[r2SCAN] Li1 Rb1 Sn2 (space group Fd-3m, No. 227): crystallographic density Dx = 3.79 g/cc, formation energy ΔEcp relative to the most competing phases = 42 meV/atom, energy of cohesion = 2.53 eV atom⁻¹
[r2SCAN] Ti5Sb3Se (space group P63/mcm): crystallographic density Dx = 6.86 g/cc, formation energy ΔEcp relative to the most competing phases = 62 meV/atom, energy of cohesion = 4.39 eV atom⁻¹, electronic DOS g(EF) = 0.79 per eV per atom
[r2SCAN] fluorite thoria: crystallographic density Dx = 9.98 g/cc, formation energy ΔEcp relative to the most competing phases = -367 meV/atom, energy of cohesion = 8.07 eV atom⁻¹; vs expt.: density = 9.8 g/cm³, cohesive energy = 7.95 eV per atom (cubic, atomization enthalpy at 298 K, thermochemical cycle)
[PBE] Ca2 Ni5 Sb5 Zr3 (space group Imm2, No. 44): crystallographic density Dx = 6.89 g/cc, formation energy ΔEcp relative to the most competing phases = -13 meV/atom, energy of cohesion = 4.69 eV atom⁻¹, electronic DOS g(EF) = 0.31 per eV per atom
[r2SCAN] F6 K2 Na1 Pd1 (space group I4/mmm, No. 139): crystallographic density Dx = 3.58 g/cc, formation energy ΔEcp relative to the most competing phases = -3 meV/atom, energy of cohesion = 3.69 eV atom⁻¹; vs expt.: density = 3.56 g/cm³ (tetragonal, calculated from X-ray cell)
[PBE] C8 Nb9 S2 (space group R-3m, No. 166): crystallographic density Dx = 6.60 g/cc, formation energy ΔEcp relative to the most competing phases = 33 meV/atom, energy of cohesion = 7.57 eV atom⁻¹, electronic DOS g(EF) = 0.39 per eV per atom
[r2SCAN+rVV10] SrIBr (space group P21/c): crystallographic density Dx = 4.52 g/cc, formation energy ΔEcp relative to the most competing phases = 22 meV/atom, energy of cohesion = 3.82 eV atom⁻¹
[HSE06+D3] Mn1 S2 Zn1 (space group P3m1, No. 156): crystallographic density Dx = 3.78 g/cc